[DFT-HSE06] Ge2SeTe in Pmn21: calculated min. direct gap = 1.053 eV
[r2SCAN+D3(BJ)] TiSn2Pt2Se10 (titanium tin platinum selenide) in C2/m, under 1.5 GPa pressure: maximum distance from Ti to its first-shell neighbors = 2.582 Å, volumetric strain = -4.557 %
[DFT-r2SCAN] Ba3SrZn3F14 (barium strontium zinc fluoride) in P31m: effective mass of electrons = 0.58 mₑ
[rev-vdW-DF2] Ti4SnC2Se in P-6m2: N(E) within ~0.2 eV of EF = 0.462 states/eV per atom
[HSEsol] intermetallic VFeGa in I4mm: c13 = 172.0 GPa, c33 = 284.4 GPa, c44 = 63.76 GPa, VRH Poisson's ratio = 0.320, vL (polycrystal) = 6.463 km s⁻¹, isotropic aggregate VS = 3.326 km s⁻¹
[DFT-HSE06] anti-K2NiF4-type Ca4Bi2O, [001], [100] shear strain component = +1.2%: calculated energy gap = 1.5 eV
[DFT (LDA)] Ca6As3P in Cm, at the lattice parameters of Sr6As3P: effective mass of electrons = 0.15 mₑ
[mBEEF] CaInZnSi2 (calcium indium zinc silicide) in I-4m2: ΔHf = 0.0 eV per atom
[HISS] germanium carbide in P3m1, under 4 GPa pressure: calculated min. direct gap = 4.955 eV
[DFT-r2SCAN] Hf5TiC2N4 in C2/m, (001) biaxial strain, ε = +1%: N(E) within ~0.4 eV of EF = 0.276 states/eV per atom, E(ε) − E(0) = 4.199 meV/atom, mean biaxial stress (tension positive) = 5.940 GPa
[DFT-r2SCAN] Mg6Pd8SbAs in P2/m, (001) biaxial strain, ε = +1%: volume per atom = 16 Å^3/atom
[PET-OMAD-S (machine-learned potential)] intermetallic WPd3Cu2 in P4/mmm, (001) biaxial strain, ε = -1%: E(ε) − E(0) = 1.642 meV/atom, mean biaxial stress (tension positive) = -1.993 GPa
[DD-RSH-CAM] Li4HfS4 (lithium hafnium sulfide) in I-42m: calculated min. direct gap = 5.488 eV
[TM] VBAsO in P4/nmm: net spin moment = 0.7 μB per atom
[r2SCAN+SOC] intermetallic CrAl2 in Pnma, alternating spin-up and spin-down (010) planes: N(E) within ~0.4 eV of EF = 0.447 states/eV per atom, maximum spin magnetic moment on a single atom = 3.148 Bohr magnetons, maximum magnitude of the site-projected orbital moment = 0.011 Bohr magnetons, total energy with respect to the ferromagnetically initialized calculation = -147.9 meV per Cr atom
[DFT-PBEsol] LaAgAsF in P4/nmm: calculated energy gap = 0.0 eV
[DFT-PBEsol] intermetallic FeCuGa2 in P4/mmm, +2.4% uniaxial deformation along [001], cell otherwise fixed: orbital part of the moment on the most strongly magnetic element = 0.078 Bohr magnetons, E(ε) − E(0) = 3.379 meV/atom, uniaxial stress (tension positive) = 3.873 GPa
[N12-SX] In3AlAs2Sb2 in Amm2: calculated energy gap = 0.5 eV
[DFT-r2SCAN] Sr5Bi2OSe in P4/mmm: bulk modulus K = 41 GPa
[DFT (LDA)] silver bismuth telluride in R-3m, initial space group R-3m: ΔHf = -0.1 eV per atom
[WC] In3Al2P5 in P4/mmm: N(E) within ~0.2 eV of EF = 0.342 states/eV per atom
[DFT-r2SCAN] Cs2Eu2AsSb in P4mm: lowest q = 0 optical phonon frequency ν_opt (minus sign if imaginary) = 31.10 cm⁻¹
[DFT-r2SCAN] Zn4Be3Se3Te4 in R3m: ΔHf = -0.6 eV per atom
[r2SCAN+rVV10] full-Heusler MnCo2Al: spin polarization near the Fermi level = 22.51 %, maximum spin magnetic moment on a single atom = 2.932 Bohr magnetons
[LAK] intermetallic SrAu2 in P6/mmm: N(E) within ~0.2 eV of EF = 0.271 states/eV per atom, Fermi velocity averaged over the Fermi surface = 9.050 10⁵ m/s
[SevenNet-l3i5 (machine-learned potential)] BaCuO6I in P-31c: GH = 34.09 GPa, Hill-averaged Young's modulus = 89.57 GPa, highest Γ-point phonon frequency of the simulation cell = 635.7 cm⁻¹, ΔE relative to the P312 configuration = -0.066 meV/atom, VRH Poisson's ratio = 0.314, vL (polycrystal) = 4.970 km s⁻¹
[MACE-MPA-0 (machine-learned potential)] Ba2NiZn3Si2 (barium nickel zinc silicide) in P3m1: volume per atom = 23 Å^3/atom
[DFT-PBEsol] TiNbGa2As2 in P4mm, on the lattice of TiNbSi2As2: c33 = 259.3 GPa, c44 = 64.25 GPa, VRH Poisson's ratio = 0.296, vL (polycrystal) = 5.953 km s⁻¹, isotropic aggregate VS = 3.203 km s⁻¹, Debye temperature from elastic constants = 426.3 K
[PET-OMAD-S (machine-learned potential)] Pb3SnS2Se2 in Pmm2: volume per atom = 27 Å^3/atom
[DFT (LDA)] KTl3I4 (potassium thallium iodide) in Cmmm (remark: doubtful): mh* (harmonic average over directions) = 0.278 mₑ
[DFT-r2SCAN] ZrTa3Si3Ge in Pm: theoretical density = 10.26 g cm⁻³, mean nearest-neighbor separation = 2.530 Å, lattice parameter a = 5.064 Å, b lattice parameter = 3.779 Å, length of lattice vector c = 7.143 Å, conventional unit cell angle β = 110.5 deg
[DFT-r2SCAN] Tl3AsTe3 in R3m: effective mass of electrons = 0.30 mₑ